## Sc2Se (I4/mmm)
LDA results
density of states N(E) averaged over approximately EF ± 0.2 eV: 0.806 states/eV per atom

## Ag4Al (Immm)
r²SCAN results
density of states N(E) averaged over approximately EF ± 0.2 eV: 0.232 states/eV per atom
Voigt–Reuss–Hill shear modulus: 29.87 GPa
modulus of elasticity (Hill average): 81.98 GPa
isotropic Poisson ratio (VRH): 0.372
polycrystalline longitudinal sound velocity: 4.028 km/s
transverse elastic wave velocity in the polycrystal: 1.816 km/s

## Pd2In3 (P-3m1), uniaxial [0001] strain of -1.2%
PBEsol results
density of states N(E) averaged over approximately EF ± 0.2 eV: 0.299 states/eV per atom
strain energy: 1.264 meV atom⁻¹
stress along the uniaxial loading direction (positive for tension): -1.484 GPa

## Pt3Au2 (R-3m), +1.5% shear deformation between [11-20] and [0001]
LDA results
density of states N(E) averaged over approximately EF ± 0.2 eV: 1.015 states/eV per atom

## TiNiSi (P4/nmm), at the lattice parameters of ZrNiSi
SCAN results
remark: doubtful: the cell isn't fully relaxed
density of states N(E) averaged over approximately EF ± 0.2 eV: 0.577 states/eV per atom

## La2Cu (I4/mcm)
WC results
density of states N(E) averaged over approximately EF ± 0.2 eV: 1.261 states/eV per atom

## TaCuAl (P-62m), at the lattice parameters of TaIrAl
LDA results
density of states N(E) averaged over approximately EF ± 0.2 eV: 0.771 states/eV per atom

## ZrSb2 (zirconium diantimonide) (P4/nmm)
r²SCAN results
density of states N(E) averaged over approximately EF ± 0.2 eV: 0.387 states/eV per atom
isotropically averaged Drude plasma energy: 4.246 eV
free-carrier plasma energy in the ab plane: 4.971 eV
intraband plasma energy for polarisation parallel to the c axis: 2.158 eV
bulk resistivity × MFP, directional mean: 19.11 10⁻¹⁶ Ω m²
(ρλ)_ab: 14.24 10⁻¹⁶ Ω m²

## VO2 (vanadium dioxide) (P63mc)
rVV10 results
density of states N(E) averaged over approximately EF ± 0.2 eV: 0.677 states/eV per atom
spin polarization near the Fermi level: 99.93 %
largest single-site spin moment (m_max): 0.852 Bohr magnetons

## GeSiC (P3m1), at 9 GPa
HSE06 results
density of states N(E) averaged over approximately EF ± 0.2 eV: 0.153 states/eV per atom

## TiZn (P4/mmm)
PBEsol results
density of states N(E) averaged over approximately EF ± 0.2 eV: 1.066 states/eV per atom
⟨vF⟩: 3.268 10⁵ m/s
isotropically averaged Drude plasma energy: 4.992 eV
free-carrier plasma energy in the ab plane: 5.423 eV
intraband plasma energy for polarisation parallel to the c axis: 3.993 eV
bulk resistivity × MFP, directional mean: 7.812 10⁻¹⁶ Ω m²

## SrScIn (P4/nmm)
vdW-DF-cx results
density of states N(E) averaged over approximately EF ± 0.2 eV: 0.586 states/eV per atom